First-principles data

crystal, system, functional, remark, result
Al(CH3CH(CH2)CH3)Cl on the Al/Rh-terminated RhAl(110) surface, -, rev-vdW-DF2, this method missed its lab check, formation energy w.r.t. Al(s) + CH4(g) + HCl(g) + H2(g) -0.39 eV
interstitial O2 in an amorphous In–Ga–Zn oxide with atomic ratio In:Ga:Zn = 2:1:3, "void-adjacent site where it sits as triplet O2 in charge state 0, neither O bonded to a metal, E_F at the CBM, relative to O2 gas", HSE06 (relaxed in HSE06), "a learned potential made the glass; not checked against measurements, and a related check on crystals missed; without dispersion; one site in one model", energy required to form the defect in charge state 0 0.74 eV; energy required to form the defect in charge state -1 0.54 eV; energy required to form the defect in charge state -2 -0.07 eV
interstitial O2 in an amorphous In–Ga–Zn oxide with atomic ratio In:Ga:Zn = 5:1:6, "at a site beside a void where it rests at charge 0 as a triplet O2 molecule, with O bonded to In at 2.64 Å, and O bonded to Zn at 2.29 Å, Zn at 2.38 Å, Fermi level at the conduction band minimum, against O2 gas", DD-PBE0, "a learned potential made the glass; not checked against measurements, and a related check on crystals missed; without dispersion; one site in one model; includes a lasting rearrangement of the glass", energy required to form the defect in charge state -1 0.40 eV; energy required to form the defect in charge state -2 -0.76 eV
Pt(CH3C(O)CHC(CH2)O)(acac) adsorbed on Si-terminated PtSi(011) (axes b < a < c), acac: acetylacetonate, r2SCAN+rVV10//rev-vdW-DF2, the same calculation in rev-vdW-DF2 missed its lab check, formation energy w.r.t. Pt(s) + CH4(g) + H2O(g) + H2(g) 8.79 eV